Simulation summary

crystalline TaTi deposited on a-ZrO₂, with 2 interfacial O atoms per nm² / DFT-r2SCAN (remark: a learned potential made the glass) / work function of the separated electrode 4.291 eV / unrelaxed W_sep 4.174 J m⁻²
tetragonal NbP(101) on a hexagonal CaP(101̄0) substrate / r2SCAN+rVV10 with HSE06 band edges (remark: this method failed a lab check: a barrier's change between two metals on one substrate) / Schottky barrier to the conduction band 0.12 eV / Schottky barrier to the valence band 0.91 eV
film of a-Al₀.₈Ga₀.₂O₁.₅ on GaN / r2SCAN with hybrid band edges (remark: a learned potential made the glass; this method failed a lab check: barrier for electrons) / conduction band offset Ec(Al₀.₈Ga₀.₂O₁.₅) − Ec(GaN) 2.123 eV
Sr/In₂AsP(001) / r2SCAN with HSE06 band edges (remark: this method failed a lab check: a barrier's change between two contacts on one III–V crystal; this method failed a lab check: a barrier's change between two nitrides or other such compounds on Si or Ge) / Schottky barrier to the conduction band -0.58 eV / Schottky barrier to the valence band 1.34 eV
LaC₂/CdS(0001) / DFT-r2SCAN / interface energy E_int -2.97 J m⁻²
largely disordered AlPd on amorphous HfO2 with 7 O/nm² between them / DFT-r2SCAN (remark: a learned potential made the glass) / work function of the separated electrode 5.288 eV
Bi in place of Si at the interface of ScSi(010) on Si(001), 1.69×10¹⁴ per cm² / DFT-HSE06 (remark: a lone dopant may differ; an idealized interface; the same calculation in r2SCAN failed its lab check) / substitutional impurity energy in the bulk of the silicon, referenced to the principal interfacial site 1.24 eV / energy for Si-site substitution in the third atomic layer of Si with respect to the main interfacial site 1.25 eV / ΔE vs. main interface site (Si site, atomic layer 1 of Si) 0.00 eV / energy for Si-site substitution in the ScSi interior with respect to the main interfacial site 0.78 eV
RuAl/ZnO(0001) / r2SCAN with HSE06 band edges (remark: this method failed its lab check) / Schottky barrier to the conduction band -0.63 eV / Schottky barrier to the valence band 3.13 eV
amorphous Nb2Zr2O9 on GaN / r2SCAN with hybrid band edges (remark: a learned potential made the glass; this method failed a lab check: barrier for electrons) / conduction band offset Ec(Nb₂Zr₂O₉) − Ec(GaN) 0.935 eV
vertical MoTeS/PtS₂ heterostructure of monolayers / HSE06 with r2SCAN's spin-orbit shift / calculated band gap Eg of PtS₂ 2.621 eV / calculated band gap Eg of MoTeS 1.490 eV
amorphous Ti0.7Ga0.3O1.85 on 4H-SiC / dielectric-dependent PBE0 (remark: a learned potential made the glass) / calculated gate dielectric bandgap 5.020 eV
amorphous Be0.6Zr0.4O1.4 on GaN / DFT-r2SCAN (remark: a learned potential made the glass) / ρ (insulator) 4.107 g/cm3 / optical dielectric constant of the insulator 3.700
ZrB₁₂/AlN(0001̄) / DFT-r2SCAN / interface energy E_int 1.70 J m⁻²
Al0.4375Ga0.5625As/Ge on Ge(110) / HSE06 with spin–orbit coupling (remark: this method failed a lab check: barrier for electrons) / conduction band offset Ec(Ge) − Ec(Al₀.₄₃₇₅Ga₀.₅₆₂₅As) -0.332 eV
cubic CuBr(100)/cubic AlP(100) heterostructure, fit 2 / r2SCAN+rVV10 (remark: this method missed its lab check) / valence band offset Ev(CuBr) − Ev(AlP) 1.19 eV / conduction band offset Ec(CuBr) − Ec(AlP) 0.18 eV
MgEr/GaN(0001) / r2SCAN with HSE06 band edges (remark: this method failed its lab check; 4f levels left out) / Schottky barrier to the conduction band 0.25 eV / Schottky barrier to the valence band 2.90 eV